Within DFT (PBEsol), the (11-20) surface of HfNiP (space group P63/mmc) (5.5 Å film) is found to have a calculated band-gap energy of 0.0 eV.
The (100) surface of Zr2TiSi2 (space group P4/mbm) (10.2 Å film) was studied in HSE06 hybrid DFT, where its DOS within ~0.2 eV of EF equals 0.702 states/eV per atom.